Calculated properties

DFT-r2SCAN gives a Ga atom (bonded to 4 O; to 5 O without the defect; 2.27 Å from the defect) at an O vacancy with one H 3.4 Å away (charge -1; as H on metal; the missing O was bonded to 2 Ga and 2 Zn; the metals nearest to the vacant site are Zn at 1.3 Å, Zn at 1.6 Å, Ga at 2.3 Å, In at 2.8 Å and Ga at 3.2 Å) in amorphous InGaZnO4 (cooled at 3 K/ps) (remark: such values missed their lab check; a learned potential made the glass; it may ionize in a larger cell; metals trap two of the electrons, and in HSE06 such forms are almost never as stable as charge +1) a ⁷¹Ga quadrupole coupling constant (C_Q) of 19.7 MHz and a quadrupole asymmetry parameter η of 0.36. r2SCAN with semicore states predicts that a Ga atom (bonded to 4 O at 1.85 to 1.87 Å) in amorphous InGaZnO_x (In/Ga/Zn molar ratio 2/3/1) (defect-free, quenched sample 3) (remark: such values missed their lab check; a learned potential made the glass) has a ⁷¹Ga quadrupole coupling constant (C_Q) of 28.1 MHz. DFT-r2SCAN gives a Ga atom (bonded to 4 O; 4.00 Å from the defect) at an O vacancy (charge +2; the missing O was bonded to 3 Ga; nearest metals Ga at 1.4 Å, Ga at 2.2 Å, Ga at 2.4 Å, Ga at 3.4 Å and Ga at 3.5 Å) in amorphous In-Ga mixed oxide with a molar In-to-Ga ratio of 1:5 (remark: such values missed their lab check; a learned potential made the glass; the structure isn't a minimum in HSE06; includes a lasting rearrangement of the glass) a ⁷¹Ga quadrupole coupling constant (C_Q) of 28.4 MHz and a quadrupole asymmetry parameter η of 0.37. HSE06 on r2SCAN geometries predicts that a Ga atom (bonded to 4 O; 3.57 Å from the defect) at an O vacancy (charge 0; the missing O was bonded to 1 Ga and 3 Zn; nearest metals Zn at 1.4 Å, Zn at 1.8 Å, Zn at 2.1 Å, Ga at 2.2 Å and Ga at 3.5 Å) in amorphous Ga-Zn mixed oxide with a molar Ga-to-Zn ratio of 1:1 (remark: such values missed their lab check; a learned potential made the glass) has a ⁷¹Ga quadrupole coupling constant (C_Q) of -10.8 MHz. LAK on r2SCAN geometries predicts that a Ga atom (bonded to 4 O at 1.82 to 1.88 Å) (the highest in coupling of 3 such) in amorphous In-Ga-Zn oxide (In:Ga:Zn = 1:4:1) (defect-free, quenched sample 6) (remark: such values missed their lab check; a learned potential made the glass) has a ⁷¹Ga quadrupole coupling constant (C_Q) of 31.5 MHz. r2SCAN with semicore states gives a Ga atom (bonded to 5 O at 1.90 to 1.96 Å) in amorphous Ga-Zn oxide (Ga:Zn = 5:1) (defect-free, quenched sample 8) (remark: such values missed their lab check; a learned potential made the glass) a ⁷¹Ga quadrupole coupling constant (C_Q) of 22.2 MHz. HSE06 on r2SCAN geometries gives a Ga atom (bonded to 4 O; 2.23 Å from the defect) at an O vacancy (charge +2; the missing O was bonded to 1 In and 2 Ga; nearest metals Ga at 2.1 Å, In at 2.1 Å, Ga at 2.2 Å, Ga at 2.6 Å and Ga at 3.4 Å) in amorphous In-Ga mixed oxide with a molar In-to-Ga ratio of 1:2 (remark: such values missed their lab check; a learned potential made the glass) a ⁷¹Ga quadrupole coupling constant (C_Q) of 27.5 MHz. LAK on r2SCAN geometries gives a Ga atom (with a share of the trapped electrons; neighbours O at 1.83, 1.94 and 1.94 Å; nearest metal Ga at 2.41 Å; 3.44 Å from the defect) at interstitial H (charge -1; as a hydroxyl; nearest metals Ga at 2.3 Å, Zn at 2.6 Å, Zn at 2.7 Å, Ga at 2.7 Å and Ga at 3.4 Å) in amorphous Ga-Zn mixed oxide with a molar Ga-to-Zn ratio of 1:5 (remark: such values missed their lab check; a learned potential made the glass; metals trap two of the electrons, and in HSE06 such forms are almost never as stable as charge +1) a ⁷¹Ga quadrupole coupling constant (C_Q) of 28.8 MHz and a quadrupole asymmetry parameter η of 0.56.